hexagonal NiSe (P63/mmc) / r²SCAN+rVV10 / formation energy per atom: -0.4 eV atom⁻¹; vs experiment: NiSe (phase not stated): formation enthalpy -74.9 kJ/mol (298 K)
GaMoO2 (P21/m) / r2SCAN / mean atomic volume: 12 Å^3/atom
AgCu2SbO4 (P-1), no spin / r²SCAN+rVV10 / mean atomic volume: 13 Å^3/atom
ScNb3Fe8 (P-3m1) / r2SCAN / maximum on-site magnetic moment: 2.65 Bohr magnetons / saturation magnetization: 1.16 T / absolute spin polarisation at the Fermi level: 36 % / magnetic energy difference ΔE = E_other − EFM (lowest-energy other order): 19 meV per magnetic atom